{"formula": "Ag2MgGeS4", "sg": "#82", "xc": "r2SCAN+rVV10", "density ρ [g/cm^3]": 4.15, "formation energy with respect to competing phases [meV per atom]": 18, "cohesive energy per atom [eV/atom]": 3.70}